With DFT (r2SCAN), we obtain for Ti4TaAl5 intermetallic [P2/m] a shortest interatomic contact of 2.806 Å.

Calculations on Zr3Cu4Al2 intermetallic [C2/m] with DFT (r2SCAN) yield a shortest interatomic contact of 2.438 Å.

With DFT (r2SCAN), we obtain for AsGa3NSb [Cm] a shortest interatomic contact of 1.953 Å.

Calculations on Ni7Al3 intermetallic [C2/m] with DFT (r2SCAN) yield a shortest interatomic contact of 2.394 Å.

With DFT (r2SCAN), we obtain for Ag4Cu intermetallic [C2/c] a shortest interatomic contact of 2.676 Å.

Calculations on IrTe5 (iridium telluride) [C2/m] with DFT (r2SCAN) yield a shortest interatomic contact of 2.674 Å.

With DFT (r2SCAN), we obtain for SbSc3Se2 [C2/c] a shortest interatomic contact of 2.730 Å.

With DFT (r2SCAN), we obtain for Ni3Se4Te2 [C2/m] a shortest interatomic contact of 2.402 Å.

With DFT (r2SCAN), we obtain for Zn2Cr3O8 (zinc chromium oxide) [C2/m] a shortest interatomic contact of 1.863 Å.

Calculations on Ti3MoN2 (titanium molybdenum nitride) [C2/m] with DFT (r2SCAN) yield a shortest interatomic contact of 2.021 Å.

With DFT (r2SCAN), we obtain for Ti5Nb2 [C2/c] a shortest interatomic contact of 2.762 Å.

Calculations on PbSnSTe [P21/m] with hybrid DFT (HSE06) yield a shortest interatomic contact of 2.706 Å.

With hybrid DFT (HSE06), we obtain for ScCuSe2 (scandium copper selenide) [C2/m] a shortest interatomic contact of 2.439 Å.

Calculations on CoCu2 intermetallic [P2/m] with DFT (r2SCAN) yield a shortest interatomic contact of 2.356 Å.

With DFT (r2SCAN), we obtain for MnAu2Ag6 [C2/m] a shortest interatomic contact of 2.803 Å.

Calculations on AgP3O8 [C2/m] with hybrid DFT (HSE06) yield a shortest interatomic contact of 1.473 Å.

Calculations on Pb3SSeTe [C2/m] with hybrid DFT (HSE06) yield a shortest interatomic contact of 2.889 Å.

Calculations on BaAgCrTe3 [P21/m] with DFT-PBEsol yield a shortest interatomic contact of 2.682 Å.

Calculations on Ca2Pd2Ga intermetallic [C2/c] with DFT (r2SCAN) yield a shortest interatomic contact of 2.530 Å.

With DFT (r2SCAN), we obtain for CLa6O5 [C2/m] a shortest interatomic contact of 2.550 Å.

Calculations on Mn2Fe3Co2 intermetallic [C2/m] with DFT (r2SCAN) yield a shortest interatomic contact of 2.408 Å.

Calculations on TiGa2F8 [C2/m] with hybrid DFT (HSE06) yield a shortest interatomic contact of 1.865 Å.

Calculations on Pt3SSe3Te2 [Cm] with DFT-PBEsol yield a shortest interatomic contact of 2.384 Å.

With hybrid DFT (HSE06), we obtain for MgLu2TiO6 [P21/c] a shortest interatomic contact of 1.934 Å.

With DFT (r2SCAN), we obtain for Ba3In2Ge4 [C2/m] a shortest interatomic contact of 2.697 Å.

Calculations on PbAl2TiO6 [C2/c] with hybrid DFT (HSE06) yield a shortest interatomic contact of 1.794 Å.

Calculations on SnZnO2 (tin zinc oxide) [Pm] with DFT (r2SCAN) yield a shortest interatomic contact of 1.906 Å.

Calculations on LaYCrN4 (lanthanum yttrium chromium nitride) [P21/m] with DFT (r2SCAN) yield a shortest interatomic contact of 1.702 Å.

Calculations on Be2ZnSe3 [Cc] with hybrid DFT (HSE06) yield a shortest interatomic contact of 2.216 Å.

Calculations on YAu3Ga2 intermetallic [C2/m] with DFT (r2SCAN) yield a shortest interatomic contact of 2.545 Å.

Calculations on Sr2Ag intermetallic [C2/m] with DFT-PBEsol yield a shortest interatomic contact of 2.888 Å.

With DFT (r2SCAN), we obtain for Ti3TaNb intermetallic [C2/m] a shortest interatomic contact of 2.757 Å.